At the HSE06 level, lanthanum yttrium indium sulfide (La2YIn3S6) (C2/m) ((010)-plane biaxial strain: +1.5%) (remark: doubtful) shows a mean electron mass of 1.65 electron masses.